DFT results

Q: What does DFT-PBEsol give for La3ScZn4 (P4/mmm)?
A: The formation energy is -0.28 eV per atom.

Q: What does MACE-MPA-0 (machine-learned potential) give for SbSe (C2/m) (remark: doubtful: it includes the strain energy of another functional's geometry)?
A: The formation energy is -0.14 eV per atom.

Q: What does DFT-r2SCAN give for CaH2F4 (Fddd)?
A: The formation energy is -2.81 eV per atom.

Q: What does DFT-HSE06 give for SrLa2P (R3m) (remark: doubtful: it includes the strain energy of another functional's geometry)?
A: The formation energy is -0.85 eV per atom.